Calculated properties

optB88-vdW//r²SCAN+rVV10 run on Ru(0001) (clean surface), reaction ethanedithiol → C2H5S2* + H* (by C-H scission; ethanedithiol = 1,2-ethanedithiol), 1.01 nm² periodic slab model (remark: not checked against measurements) finished: energy of the adsorbed products relative to the separated reactants, with surface annealing = -2.77 eV
optB88-vdW//rev-vdW-DF2 run on Ir(111) with adsorbed cyclo-CH2CH2CH2CH2CH2CH2CHCH (remark: the same calculation in rev-vdW-DF2 missed its lab check on binding energies) finished: harmonic Gibbs free energy of adsorption at 10 Pa and 200 °C = -0.30 eV, harmonic Gibbs free energy of adsorption at 10 Pa and 300 °C = -0.02 eV, harmonic Gibbs free energy of adsorption at 10 Pa and 400 °C = 0.26 eV
r²SCAN+rVV10 run on o-Hf0.5Zr0.5O2 (Pca2₁, polar), (111) film, -3% epitaxial strain, one Hf16Zr16O64 SQS supercell (remark: not checked against measurements) finished: a-axis lattice constant = 5.178 angstrom, lattice parameter b = 4.990 angstrom, c-axis lattice constant = 5.016 angstrom
scalar-relativistic PBE0 run on I + Au system (two neutral atoms in free space), lowest state identified, atoms colliding head-on, vs. initial relative kinetic energy (remark: not checked against measurements) finished: minimum internuclear distance at a collision energy of 1 eV = 1.988 angstrom, minimum internuclear distance at a collision energy of 3 eV = 1.908 angstrom, minimum internuclear distance at a collision energy of 10 eV = 1.746 angstrom, minimum internuclear distance at a collision energy of 30 eV = 1.538 angstrom, minimum internuclear distance at a collision energy of 100 eV = 1.275 angstrom, minimum internuclear distance at a collision energy of 300 eV = 1.032 angstrom
DFT (r2SCAN) run on Al in Fm-3m, (111) cleavage through a layer of substitutional Au on Al sites, Au coverage 3.63 atoms nm⁻² or 1 per 4 primitive 1×1 cells, no net cell charge, cleavage through a 2.30 Å interlayer gap (remark: not checked against measurements) finished: change in the work of rigid separation from the pure host value, per gold atom = -0.26 eV, critical cleavage stress σc for rigid separation = 12.7 GPa, change in peak cohesive stress (σ_max − σ_max,pure)/σ_max,pure = -7.0 %
a collision-limit estimate on r²SCAN-D4//PBE0-D3(BJ) run on gas-phase reaction Ti(OH)4 → Ti(OH)3 + OH (remark: not checked against measurements) finished: upper limit of log10 k∞ (k∞ in s⁻¹) at 200 °C = -31.9, upper limit of log10 k∞ (k∞ in s⁻¹) at 300 °C = -23.2, upper limit of log10 k∞ (k∞ in s⁻¹) at 400 °C = -17.1
DFT (r2SCAN) run on zinc-blende GeSi in F-43m, Re on Si's site, ordered model, charge -1 finished: rhenium–germanium distance for the 4 closest germanium neighbors = 2.39 angstrom, k_stretch(Re–Ge) for the 4 nearest Ge atoms = 12.0 eV/Å²
HSE06 on r²SCAN geometries run on amorphous In-Ga-Zn-O (In:Ga:Zn = 1:3:6), O atom (bonded to 1 Ga and 3 Zn; 3.28 Å from the defect) at interstitial H (charge -1; as a hydroxyl; nearest metals Zn at 2.4 Å, Zn at 2.5 Å, Ga at 2.8 Å, Ga at 2.9 Å and Zn at 2.9 Å) (remark: such values missed their lab check; a learned potential made the glass; it may ionize in a larger cell; metals trap two of the electrons, and in HSE06 such forms are almost never as stable as charge +1) finished: electric quadrupole coupling constant C_Q of the O-17 nucleus = 2.62 MHz